We ran r2SCAN+rVV10 on cubic francium thallium bismuth iodide (Fr2TlBiI6) (No. 225) and found that its minimum Bi–I interatomic distance is 3.05 Å, its minimum Tl–I interatomic distance is 3.23 Å and its minimum Fr–I interatomic distance is 4.44 Å.